First-principles data

* hexagonal La2O3, scandium incorporated on the lanthanum sublattice (ScLa), charge -1, spin 1/2, about Cs symmetry, nucleus: La with 7 O at 2.36 to 2.87 Å, 3.8 Å from the atom with the most spin, mean of 2 alike: HSE06 (remark: hardly checked against measurements for such a metal; the cell is far too small for this state; the orbital term is left out, and may be large; the isotropic part lacks core polarization) eigenvalue of the ¹³⁹La hyperfine interaction tensor with the smallest absolute value -1.62 MHz, intermediate-magnitude principal value of the ¹³⁹La hyperfine tensor -10.9 MHz, largest-magnitude principal value of the ¹³⁹La hyperfine tensor -12.5 MHz